DFT results

r2SCAN meta-GGA predicts that Al3Cm3Si3O12N2 (C2) has a total moment μ_tot of 7 μB per formula unit and a saturation magnetisation μ_0M_s of 0.31 T.
r²SCAN+U predicts that Sr₂MnCmO₆ (P2₁/c, No. 14) has a total moment μ_tot of 9 μB per formula unit, a saturation magnetisation μ_0M_s of 0.79 T and a spin polarization ratio at the Fermi level of 100 %.